First-principles data

LaNbRu<sub>2</sub> [P4/mmm] by r²SCAN => calculated band gap 0.00 eV
Y<sub>3</sub>IrIn<sub>3</sub>Si<sub>2</sub> [P-62m] by r²SCAN => calculated band gap 0.00 eV
Ra2CrUO6 [Fm-3m] by r2SCAN+U => calculated band gap 2.65 eV
Ba2V3HP6O22 [P-1] by HSE => calculated band gap 3.14 eV
CsCd<sub>2</sub>Cl<sub>5</sub> [Cmcm] by HSE => calculated band gap 4.25 eV
YAlH<sub>6</sub> [R-3m] by HSE => calculated band gap 3.07 eV
K2Cu2HgCl6 [C2/m] by HSE => calculated band gap 1.73 eV
Sn(NH<sub>2</sub>)<sub>2</sub>F<sub>2</sub> [C2/m] by HSE => calculated band gap 4.73 eV
gibbsite Al(OH)3 [P21/c] by HSE => calculated band gap 7.20 eV
B<sub>8</sub>O [C2/m] by HSE => calculated band gap 3.29 eV
BaGe<sub>2</sub>As<sub>2</sub> [P4<sub>2</sub>mc] by HSE => calculated band gap 0.70 eV
La11V12O36 [P1] by HSE => calculated band gap 1.58 eV
Sr<sub>6</sub>Sn<sub>2</sub>NF [Fm-3m] by HSE => calculated band gap 0.32 eV
Zr<sub>3</sub>O<sub>3</sub>N<sub>2</sub> [Cm] by HSE => calculated band gap 4.02 eV
ordered SrCu<sub>2</sub>Sn<sub>0.5</sub>Ge<sub>1.5</sub> [P-4m2] by HSE => calculated band gap 0.00 eV
Tl<sub>2</sub>USnS<sub>4</sub> [P2/m] by HSE => calculated band gap 1.29 eV
open-framework Si (Si24) by HSE => calculated band gap 1.03 eV [measured: band gap 1.3 eV (Si24, orthorhombic, direct, approximate value)]
RbKNaF<sub>4</sub> [Cmc2<sub>1</sub>] by r²SCAN => calculated band gap 0.72 eV
Li2Co(CO3)(SO4) [P21/m] by r2SCAN+U => calculated band gap 3.68 eV
Ca7VN6 [Pbcn] by r²SCAN => calculated band gap 0.48 eV
MnAsO<sub>4</sub> [Pnc2] by r2SCAN+U => calculated band gap 0.52 eV
RbZnIF<sub>2</sub> [Cmcm] by r2SCAN+rVV10 => calculated band gap 3.58 eV
VRu<sub>2</sub>Zn [Fm-3m] by r²SCAN => calculated band gap 0.00 eV
Ba<sub>6</sub>CeO<sub>8</sub> [Fm-3m] by HSE => calculated band gap 4.15 eV